HSE06 gives O_i point defect near the interface of a-ZrO2 on a-Al2O3 (interface 1, depth 2.7 Å into a-ZrO2, CN(Al) = 1 and CN(O) = 1 for charge +2, CN(Al) = 3 for charge -2) (remark: one site in one model; a metastable level; includes a wider rearrangement of the stack; not converged with the cell's size; its depth differs with its charge; this method missed its lab check; includes rebonding) an ε_vert(-1→-2) − E_VBM(a-ZrO2) of 3.54 eV, a relaxation energy after the vertical transition from charge -1 to -2 of 2.14 eV and a ΔQ between the relaxed geometries of charge states -1 and -2 of 12.4 amu^½ Å. r2SCAN on HSE06 geometries gives the Zr-Hf pair (ZrSi–HfSi) in α-quartz SiO2 (space group P3221) (charge -1, spin 1/2, about C1 symmetry, nucleus: O with 2 Si at 1.61 to 1.62 Å, 3.58 Å from the atom with the most spin) (remark: a lower, rearranged state exists; in a test radical the isotropic part was over 25% off the all-electron value) an isotropic hyperfine parameter a for ¹⁷O of -16.3 MHz and an anisotropic ¹⁷O hyperfine coupling constant b (A∥ = a + 2b) of -1.22 MHz. HSE06-D3//r2SCAN+rVV10 gives SiH2Cl2 adsorbate on a hydroxylated monoclinic ZrO2(001) surface with a bridging OH coverage of 7.5 per nm² (adsorbed without dissociation, 0.93/nm²) (remark: not checked against measurements; partly dissociated, with a bond stretched by over 18%) an adsorption energy (negative if bound) of -2.05 eV. r2SCAN on r2SCAN+rVV10 geometries predicts that one Ar atom in TiSi2O6 with an amorphous structure (deepest energy well in a single cell, centered 3.23 Å from the closest atom of the undisturbed matrix, with a closest contact of 3.25 Å between Ar and O) (remark: not checked against measurements; a learned potential made the glass) has a binding energy of the dissolved species in the host (free gas as zero, negative if bound) of -0.07 eV. DD-r2SCAN predicts that the Mg-B pair (MgSi–BC) in 4H-SiC (on a hexagonal Si lattice site and a quasi-cubic C lattice site, total spin moment 1 μB in the 0 charge state and 0 μB in the -1 charge state) (remark: one charge is never the lowest (negative U); such values missed their lab check) has an Eem for electron capture at q = 0 (vertical, if radiative) of 2.31 eV, a vertical optical ionization energy, electron to the conduction band, initial charge state -1 of 3.01 eV, a vertical transition energy for radiative hole capture, initial charge state -1 of 0.50 eV and a vertical optical ionization energy, hole to the valence band, initial charge state 0 of 1.19 eV. HSE06 on r2SCAN+rVV10 geometries gives Hf0.5Zr0.5O2 (polar orthorhombic Pca2₁) doped with Zn on 3.12% of the cation sublattice and charge-balanced by vacancies on 1.56% of O sites (Zr16Hf15ZnO63 SQS supercell, one configuration, matched to the polar phase's (111) plane at +2% biaxial strain, own lowest-energy orientation) (remark: not checked against measurements) a ΔE relative to the polar Pca2_1 film of 0.0 meV per formula unit. PBEsol predicts that the Mn–vacancy pair moving on the Ti sublattice in alpha-Ti (path: the lowest for long-range travel within one plane) (remark: a rival form or path lies close; this method missed its lab check) has a pressure derivative of the migration barrier, dE_m/dP of -1.5 Å³, a rate of change of the diffusion barrier with equibiaxial tensile strain in the (001) plane of -12 meV/%, a smallest signed change in migration barrier per unit tensile strain over all orientations, uniaxial stress along [100] of -24 meV/% and an upper limit over orientations of the slope of hopping barrier versus tensile strain, uniaxial loading along [100] of 34 meV/%. r2SCAN ΔSCF on r2SCAN+rVV10 geometries gives an S atom (bonded to H and C, and to Ti of the surface) of intact adsorbed EtSH on clean anatase TiO2(101) (0.86 nm⁻² coverage) (remark: its lab check passed, but had no case like this) an EB(S 2p3/2) (adsorbate-free surface E_vac = 0, calibrated to one experimental line) of 168.97 eV. BEEF-vdW + harmonic transition-state theory on rescaled rev-vdW-DF2 geometries and vibrations gives outward diffusion of F at the Si-terminated IrSi(011) surface (axes b < a < c, the most weakly bound atom of an adsorbed layer of 5.1 F atoms/nm² (4 per cell), with the others left on the surface, from its most stable site 2.15 to 4.3 Å deep to that up to 2.15 Å deep) (remark: not checked against measurements; a whole plane shifted sideways, so it may depend on the slab's size) a log₁₀(k/s⁻¹) at 200 °C of 6.0, a log₁₀(k/s⁻¹) at 300 °C of 7.2 and a log₁₀(k/s⁻¹) at 400 °C of 8.1. r2SCAN+rVV10 on rev-vdW-DF2 geometries gives an ordered monolayer of the alcohol C18H38O (R-OH → RO* + ½ H2, R = octadecyl) on bare Ir(111) surface (grafting density 4.49 molecules/nm², 2 per simulation cell) (remark: this kind of calculation missed its lab check; such changes were mostly too negative) a ΔWF upon coating of -1.65 eV. r2SCAN gives S-doped InAlP2 (P4̅m2), 6.25% S_P, 1.4×10²¹ cm⁻³ (neutral dopants arranged periodically in an ordered alloy, cell fixed to the undoped r2SCAN cell) (remark: not checked against measurements) a spin–orbit coupling (SOC) contribution to the Fermi level position above the conduction band bottom for rigid-band filling of the pure host to the same electron density of 0.023 eV. r2SCAN+rVV10//rev-vdW-DF2 predicts that the reaction SiHC(CH3)(NCH3)2* → Me-amd* + SiH* on Ni(111) (Me-amd: N,N'-dimethylacetamidinate) (remark: the same calculation in rev-vdW-DF2 missed its lab check) has a forward activation barrier from the adsorbed reactant of 0.04 eV.